First-principles data

| Crystal | Space group | Case | Functional | Remark | Result |
|---|---|---|---|---|---|
| HSbTe3 | R-3 | - | PBE+D3(BJ) | - | density of states within about 0.2 eV of the Fermi energy 0.479 states/eV per atom |
| MgSiTe3 | Cm | at 1.5 GPa | optB86b-vdW | doubtful | density of states within about 0.2 eV of the Fermi energy 0.210 states/eV per atom |
| CdB2CGe | Ima2 | under an applied pressure of 9 GPa | DFT (PBE) | - | density of states within about 0.2 eV of the Fermi energy 0.195 states/eV per atom |
| AlBNAs | Pmm2 | - | revPBE | - | density of states within about 0.2 eV of the Fermi energy 0.203 states/eV per atom; average vF 8.208 10⁵ m/s |
| FeCoB2 | Pmc21 | (001) in-plane biaxial strain of -3.6% | SCAN | - | density of states within about 0.2 eV of the Fermi energy 0.333 states/eV per atom; spin polarization near EF -45.28 %; largest atomic spin magnetic moment 1.496 Bohr magnetons |
| NbP | P-6m2 | - | r2SCAN meta-GGA | - | density of states within about 0.2 eV of the Fermi energy 0.233 states/eV per atom; average vF 3.405 10⁵ m/s |
| Ru2SbS | Pmm2 | - | DFT (PBEsol) | - | density of states within about 0.2 eV of the Fermi energy 0.537 states/eV per atom; average vF 3.609 10⁵ m/s |
| VSi2 | P6422 | lattice fixed to that of NbSi2 | DFT (PBEsol) | - | density of states within about 0.2 eV of the Fermi energy 0.627 states/eV per atom |
| W2GeSi3 | Amm2 | uniaxial ε_[100] = +2%, ε⊥ = 0 | DFT (PBE) | doubtful: the k-mesh, or the interpolation on it, may be too coarse | density of states within about 0.2 eV of the Fermi energy 0.130 states/eV per atom |
| Nb2CN | P-3m1 | +2% equibiaxial strain in (0001), other strain components zero | DFT (PBE) | - | density of states within about 0.2 eV of the Fermi energy 0.463 states/eV per atom |
| SnSi4Ge5 | R3m | (0001) in-plane biaxial strain of -3% | DFT (PBE) | - | density of states within about 0.2 eV of the Fermi energy 0.104 states/eV per atom; E_strain 20.88 meV/atom; mean in-plane normal stress in the tension-positive convention -4.938 GPa |
| Cu3Ni | Pm-3m | - | LAK | - | density of states within about 0.2 eV of the Fermi energy 0.504 states/eV per atom; average vF 4.999 10⁵ m/s |
| FePt2Ni4 | R-3m | - | DFT (PBE) | - | density of states within about 0.2 eV of the Fermi energy 1.362 states/eV per atom; spin polarization near EF -71.54 %; largest atomic spin magnetic moment 2.906 Bohr magnetons |
| NiCo2Al6 | P4/mmm | under an applied pressure of 4 GPa | r2SCAN meta-GGA | - | density of states within about 0.2 eV of the Fermi energy 0.435 states/eV per atom |
| Mg2Zn | I4/mmm | - | DFT (PBE) | - | density of states within about 0.2 eV of the Fermi energy 0.328 states/eV per atom; average vF 11.65 10⁵ m/s |
| Pd2Pt3Ni3 | Pmmm | on the lattice of Fe2Pt3Ni3 | DFT (PBE) | - | density of states within about 0.2 eV of the Fermi energy 1.550 states/eV per atom; spin polarization near EF -38.84 %; largest atomic spin magnetic moment 0.683 Bohr magnetons |
| LaAlRu | Imma | (001) in-plane biaxial strain of +2.25% | DFT (PBE) | - | density of states within about 0.2 eV of the Fermi energy 0.639 states/eV per atom; E_strain 6.647 meV/atom; mean in-plane normal stress in the tension-positive convention 2.492 GPa |
| Nb3TaCN3 | Pmm2 | - | DFT (PBE) | - | density of states within about 0.2 eV of the Fermi energy 0.478 states/eV per atom |
| Fe2PtPd | P4/mmm | (100) in-plane biaxial strain of -3% | optB86b-vdW | - | density of states within about 0.2 eV of the Fermi energy 0.662 states/eV per atom; average vF 3.993 10⁵ m/s; spin polarization near EF -50.98 %; largest atomic spin magnetic moment 2.839 Bohr magnetons; E_strain 23.40 meV/atom; mean in-plane normal stress in the tension-positive convention -9.717 GPa |
| TiMoN | I41md | - | DFT (PBEsol) | - | density of states within about 0.2 eV of the Fermi energy 0.868 states/eV per atom |
| MgAl2 | Fd-3m | (001) in-plane biaxial strain of -0.75% | SCAN | - | density of states within about 0.2 eV of the Fermi energy 0.328 states/eV per atom; E_strain 0.595 meV/atom; mean in-plane normal stress in the tension-positive convention -0.762 GPa |
| PdInSn2 | P-3m1 | (10-10) in-plane biaxial strain of +2.4% | DFT (PBEsol) | - | density of states within about 0.2 eV of the Fermi energy 0.400 states/eV per atom; average vF 7.692 10⁵ m/s; E_strain 5.891 meV/atom; mean in-plane normal stress in the tension-positive convention 2.101 GPa |
| TaMoTe4 | P2/m | - | optB86b-vdW | - | density of states within about 0.2 eV of the Fermi energy 0.568 states/eV per atom |
| Ba2FeVO6 | P4/mmm | - | r2SCAN meta-GGA | - | density of states within about 0.2 eV of the Fermi energy 0.149 states/eV per atom; spin polarization near EF -32.39 %; largest atomic spin magnetic moment 3.874 Bohr magnetons |